At the r2SCAN meta-GGA level, RbBS2O8 [P4/ncc, tetragonal] shows an electrons per atom (filled shells, Rb 4p) of 6.0, a band centre from the valence band top (filled shells, Rb 4p) of -7.41 eV, an electrons per atom (filled shells, B 2p) of 1.1, a band centre from the valence band top (filled shells, B 2p) of -7.51 eV, an electrons per atom (filled shells, S 3p) of 1.3 and a band centre from the valence band top (filled shells, S 3p) of -6.29 eV.
According to r2SCAN meta-GGA, Pd2AuSi4 [R-3m] has a reflectance (450 nm) of 49 %, a reflectance (550 nm) of 53 %, a reflectance (633 nm) of 58 % and a reflectance (650 nm) of 59 %.
According to r2SCAN shifted to the HSE06 gap, Ac2TiP2N6 [R-3m] has a refractive index at long wavelengths of 2.68, an electronic permittivity of 7.16, a refractive index at 589 nm of 2.88, a birefringence at long wavelengths of 0.116, a birefringence at 589 nm of 0.088 and an onset of direct absorption at 1 per μm of 2.41 eV.
At the r2SCAN meta-GGA level, CaZn2Al2 [P4/nmm, tetragonal] shows an interband ε2 (0.5 eV) of 29, an interband ε2 (0.75 eV) of 22, an interband ε2 (1 eV) of 16, an interband ε2 (1.25 eV) of 13, an interband ε2 (1.5 eV) of 12 and an interband ε2 (2 eV) of 23.
At the r2SCAN meta-GGA level, La2YPd4Ge3 [P-4m2, tetragonal] shows a Young's modulus of 58.2 GPa, a Poisson ratio of 0.40, a density of 8.03 g/cm³, a hydrostatic bulk modulus of 98.5 GPa, a longitudinal sound speed of 3.97 km/s and a transverse sound speed of 1.61 km/s.
At the r2SCAN+rVV10 level, ReO2F3 [P21/c, monoclinic] shows a formation energy of -2.2 eV per atom.
At the r2SCAN + SOC level, ZnRu(NH3)4(NO)(OH)Cl4 [Cmc21] shows a valence spin splitting of 0.00 meV, a conduction spin splitting of 13 meV and a conduction spin splitting coefficient α of 0.06 eV Å.
According to r2SCAN meta-GGA, Cs2CdFe(CN)6 [Fm-3m, cubic] has a mean Bader charge (Cs) of 0.93 e, a mean Bader charge (Cd) of 1.42 e, a mean Bader charge (Fe) of 1.04 e, a mean Bader charge (C) of 0.82 e and a mean Bader charge (N) of -1.54 e.
At the r2SCAN meta-GGA level, SrSi [Pnma, orthorhombic] shows a width of hyperbolic range of 0.00 eV and a mean interband ε2 from 800 to 2500 nm of 9.1.
At the r2SCAN+U level, Ce5Hf2O12 [C2/m] shows a states at the Fermi level of 0.84 per eV per atom.
At the r2SCAN meta-GGA level, La2Rh3Ir2B4 [Fmmm, orthorhombic] shows an electrons per atom (filled shells, Ir 5d) of 7.8, a band centre from the Fermi level (filled shells, Ir 5d) of -3.91 eV, an electrons per atom (filled shells, B 2p) of 2.4 and a band centre from the Fermi level (filled shells, B 2p) of -4.46 eV.
At the r2SCAN+U level, Zn2CoO4 [P4122, tetragonal] shows a distance to the next valence band of its spin of 0.00 eV.
According to HSE06 hybrid DFT, FrMn(HSO4)(SO4)·2H2O [P1] has a theoretical band gap of 5.5 eV.
According to r2SCAN+U, Ca8Fe5Al3O20 [P1, triclinic] has a mean Bader basin volume (Ca) of 11.4 Å³, a mean Bader basin volume (Fe) of 9.5 Å³, a mean Bader basin volume (Al) of 3.2 Å³ and a mean Bader basin volume (O) of 14.0 Å³.
At the r2SCAN meta-GGA level, wilkmanite (Ni3Se4) [C2/m, monoclinic] shows a states at the Fermi level of 0.42 per eV per atom.
At the r2SCAN meta-GGA level, ScHf3As4 [I4/mmm, tetragonal] shows a reflectance (450 nm) of 36 %, a reflectance (550 nm) of 36 %, a reflectance (633 nm) of 34 % and a reflectance (650 nm) of 34 %.
According to r2SCAN shifted to the HSE06 gap, LiCaPuO5 [C2/c, monoclinic] has an onset of direct absorption at 1 per μm of 3.30 eV, a theoretical onset above band gap of 0.21 eV, an onset of direct absorption at 10 per μm of 3.52 eV, a direct absorption at 589 nm of 0.00 per μm and an efficiency of an ideal solar cell 0.5 μm thick by direct absorption of 2.2 %.
At the r2SCAN meta-GGA level, Rb2In7Bi [P-4m2, tetragonal] shows a states at the Fermi level of 0.40 per eV per atom.
At the r2SCAN meta-GGA level, Mg2Ag3In [Cmmm] shows a reflectance (450 nm) of 77 %, a reflectance (550 nm) of 71 %, a reflectance (633 nm) of 67 % and a reflectance (650 nm) of 67 %.
At the r2SCAN meta-GGA level, WMoGe4 [P4/mmm, tetragonal] shows a unscreened plasma energy of free electrons of 2.54 eV, a least unscreened plasma energy over polarisations of 2.32 eV, a lowest plasmon of 20.09 eV, a sunlight absorbed by an opaque piece of 47 %, a daylight through a 10 nm film of 11 % and a width of hyperbolic range of 0.00 eV.
At the r2SCAN+rVV10 level, C12H17N3O2S [Pc, monoclinic] shows an energy above hull of 205 meV/atom, a cohesive energy of 4.60 eV/atom and a density of 1.35 g/cm³.
At the HSE06 hybrid DFT level, Sr2ZnP2 [Ibam, orthorhombic] shows a theoretical band gap of 1.4 eV.
At the r2SCAN+U level, Co2Fe3W(PO4)6 [R3, rhombohedral] shows an elastic constant (C11) of 247 GPa, an elastic constant (C12) of 119 GPa, an elastic constant (C13) of 93.6 GPa, an elastic constant (C33) of 200 GPa, an elastic constant (C44) of 44.8 GPa and an elastic constant (C14) of -1.2 GPa.
According to r2SCAN meta-GGA, Ba4GaNb3O12 [Im-3m, cubic] has a log moment slope with log volume of 0.41 and a hydrostatic bulk modulus of 174 GPa.
At the r2SCAN+U level, CaLa3Fe4O12 [Pm, monoclinic] shows a volume of 12 Å³ per atom.
According to r2SCAN+U+rVV10, CuAsBrCl6 [P1, triclinic] has a band centre from the valence band top (filled shells, Br 4p) of -1.62 eV, an electrons per atom (filled shells, Cl 3p) of 5.3 and a band centre from the valence band top (filled shells, Cl 3p) of -2.27 eV.
At the r2SCAN meta-GGA level, Ti4C2PS [P-6m2, hexagonal] shows a permittivity at 633 nm (ε1) of 3.6 and a permittivity at 633 nm (ε2) of 19.
According to r2SCAN meta-GGA, MnNbVSe4 [Cm, monoclinic] has a field gradient Vzz (Mn) of -2.24 ×10²¹ V/m², a field gradient's asymmetry (Mn) of 0.17, a quadrupole coupling size (Mn) of 17.8 MHz, a highest NQR line (Mn) of 5.32 MHz, a field gradient Vzz (Nb) of 5.74 ×10²¹ V/m² and a field gradient's asymmetry (Nb) of 0.94.
According to r2SCAN meta-GGA, SrPt5Si2 [Immm, orthorhombic] has an interband ε2 (3 eV) of 11 and an interband ε2 (5 eV) of 6.2.
According to r2SCAN meta-GGA, Zr4AlN2 [Cmcm, orthorhombic] has a mean Bader basin volume (Zr) of 15.3 Å³, a mean Bader basin volume (Al) of 23.8 Å³ and a mean Bader basin volume (N) of 13.0 Å³.
At the r2SCAN shifted to the HSE06 gap level, La2IrO6 [P21/c, monoclinic] shows a theoretical onset above band gap of 0.16 eV, an onset of direct absorption at 10 per μm of 2.25 eV, a direct absorption at 589 nm of 0.59 per μm and an efficiency of an ideal solar cell 0.5 μm thick by direct absorption of 18.8 %.
At the r2SCAN meta-GGA level, Mg7Sb [Fm-3m, cubic] shows a unscreened plasma energy of free electrons of 5.61 eV, a lowest plasmon of 11.97 eV, a plasmonic quality −ε1/ε2 at 633 nm of 0.49, a sunlight absorbed by an opaque piece of 24 %, a daylight through a 10 nm film of 12 % and a mean interband ε2 from 800 to 2500 nm of 54.